Simulation summary

Task: estimate the evGW0 from PBE result for rhombohedral LaAlO3 (space group R-3c).
Answer: minimum vertical QP gap in eigenvalue-only self-consistent GW with fixed W (evGW0) 6.52 eV
As measured, it has a band gap of 5.6 eV (perovskite).